Q: What does r²SCAN give for Pt3Rh4V in #139?
A: The worst-axis resistivity scaling figure of merit ρ_0 × λ is 15.2 ×10⁻¹⁶ Ω m².

Task: estimate the r²SCAN result for Tl3Lu5 in #193.
Answer: worst-axis resistivity scaling figure of merit ρ_0 × λ 30.3 ×10⁻¹⁶ Ω m²

Task: estimate the r²SCAN result for Ga6Ni6Ca in #71.
Answer: worst-axis resistivity scaling figure of merit ρ_0 × λ 26.5 ×10⁻¹⁶ Ω m²

Q: What does r2SCAN+rVV10 give for Bi2HfCa in #160?
A: The worst-axis resistivity scaling figure of merit ρ_0 × λ is 48.3 ×10⁻¹⁶ Ω m².

Q: What does r²SCAN give for Zn9Cu2Zr in #141?
A: The worst-axis resistivity scaling figure of merit ρ_0 × λ is 29.4 ×10⁻¹⁶ Ω m².

Q: What does r²SCAN give for Sc4CBi2 in #139?
A: The worst-axis resistivity scaling figure of merit ρ_0 × λ is 36.0 ×10⁻¹⁶ Ω m² and the spin polarization P of the electric current is 22 %.

Q: What does r²SCAN give for SrIr12B6 in R-3m?
A: The worst-axis resistivity scaling figure of merit ρ_0 × λ is 16.6 ×10⁻¹⁶ Ω m².

Q: What does r²SCAN give for La2Pt3AuGe4 in P-4m2?
A: The worst-axis resistivity scaling figure of merit ρ_0 × λ is 23.6 ×10⁻¹⁶ Ω m².

Q: What does r²SCAN give for Ba6Mg2In in Fmmm?
A: The worst-axis resistivity scaling figure of merit ρ_0 × λ is 48.5 ×10⁻¹⁶ Ω m² and the spin polarization P of the electric current is 5 %.

Task: estimate the r²SCAN result for OsPb2KO6 in #14.
Answer: worst-axis resistivity scaling figure of merit ρ_0 × λ 106 ×10⁻¹⁶ Ω m² and spin polarization P of the electric current 100 %

Task: estimate the r²SCAN result for Au3Pd2Ba in #191.
Answer: worst-axis resistivity scaling figure of merit ρ_0 × λ 19.4 ×10⁻¹⁶ Ω m²

Q: What does r²SCAN give for Ba4Pd2Cu in Cm?
A: The worst-axis resistivity scaling figure of merit ρ_0 × λ is 61.4 ×10⁻¹⁶ Ω m².

Q: What does r²SCAN give for Cr2AlB2 in P4/mbm?
A: The worst-axis resistivity scaling figure of merit ρ_0 × λ is 32.2 ×10⁻¹⁶ Ω m².

Task: estimate the r²SCAN result for ZnY2B2 in #65.
Answer: worst-axis resistivity scaling figure of merit ρ_0 × λ 20.0 ×10⁻¹⁶ Ω m² and spin polarization P of the electric current -2 %

Q: What does r²SCAN give for Sn2AgGeSe4 in #10?
A: The worst-axis resistivity scaling figure of merit ρ_0 × λ is 29.8 ×10⁻¹⁶ Ω m².

Task: estimate the r²SCAN result for Mo6W3V2Nb in #65.
Answer: worst-axis resistivity scaling figure of merit ρ_0 × λ 11.4 ×10⁻¹⁶ Ω m²

Q: What does r²SCAN give for Nb2Ta2Ti in #12?
A: The worst-axis resistivity scaling figure of merit ρ_0 × λ is 6.60 ×10⁻¹⁶ Ω m².

Task: estimate the r²SCAN result for Ir2Co in #164.
Answer: worst-axis resistivity scaling figure of merit ρ_0 × λ 11.1 ×10⁻¹⁶ Ω m²

Task: estimate the r²SCAN result for Mn4Cu3S8 in #8.
Answer: worst-axis resistivity scaling figure of merit ρ_0 × λ 96.3 ×10⁻¹⁶ Ω m² and spin polarization P of the electric current 100 %

Q: What does r²SCAN give for Mg2Pd5Ag in Pbam?
A: The worst-axis resistivity scaling figure of merit ρ_0 × λ is 13.3 ×10⁻¹⁶ Ω m².

Q: What does r²SCAN give for TiV5Ga2 in P-4m2?
A: The worst-axis resistivity scaling figure of merit ρ_0 × λ is 18.3 ×10⁻¹⁶ Ω m² and the spin polarization P of the electric current is -20 %.

Q: What does r²SCAN give for Ag5S2F2 in #12?
A: The worst-axis resistivity scaling figure of merit ρ_0 × λ is 173 ×10⁻¹⁶ Ω m².

Q: What does r²SCAN give for PtIrMg2 in #123?
A: The worst-axis resistivity scaling figure of merit ρ_0 × λ is 14.9 ×10⁻¹⁶ Ω m².

Task: estimate the r²SCAN result for Zr4AsP2 in #63.
Answer: worst-axis resistivity scaling figure of merit ρ_0 × λ 29.1 ×10⁻¹⁶ Ω m²

Q: What does r2SCAN+rVV10 give for Bi2La4N2S in #12?
A: The worst-axis resistivity scaling figure of merit ρ_0 × λ is 513 ×10⁻¹⁶ Ω m².

Task: estimate the r²SCAN result for AlNbHf in #74.
Answer: worst-axis resistivity scaling figure of merit ρ_0 × λ 14.2 ×10⁻¹⁶ Ω m²

Task: estimate the r²SCAN result for Ni14GaAs in P4/mmm.
Answer: worst-axis resistivity scaling figure of merit ρ_0 × λ 11.8 ×10⁻¹⁶ Ω m² and spin polarization P of the electric current 40 %

Task: estimate the r²SCAN result for Ta3RhBe8 in P3m1.
Answer: worst-axis resistivity scaling figure of merit ρ_0 × λ 29.1 ×10⁻¹⁶ Ω m²

Task: estimate the r2SCAN+rVV10 result for Mo6LaTe8 in #148.
Answer: worst-axis resistivity scaling figure of merit ρ_0 × λ 54.3 ×10⁻¹⁶ Ω m²

Task: estimate the r²SCAN result for Ga12NiNd2 in #125.
Answer: worst-axis resistivity scaling figure of merit ρ_0 × λ 51.7 ×10⁻¹⁶ Ω m²

Q: What does r²SCAN give for In3Ir2RhMg3 in #189?
A: The worst-axis resistivity scaling figure of merit ρ_0 × λ is 20.5 ×10⁻¹⁶ Ω m².

Q: What does r²SCAN give for Ga4Ba5 in #12?
A: The worst-axis resistivity scaling figure of merit ρ_0 × λ is 44.7 ×10⁻¹⁶ Ω m² and the spin polarization P of the electric current is -4 %.